Simulation summary

Compound & Case & Functional & Average distance from cerium to the oxygen donor atoms of the ligand [Å] & Mean Ce–O(H2O) bond length [Å] & no. of H-bonds donated to outer H₂O & Number of H-bonds accepted from outer-shell waters \\
\hline
[Ce(H₃SiO₄)(H₂O)₇]2+ in water & dodecahedral, doublet, ligand bound by 1 O, protonated at O ×3; ligand, in any protonation state: silicate & B3LYP-D4/C-PCM with 12 explicit outer waters & 2.376 & 2.614 & 13 & 7 \\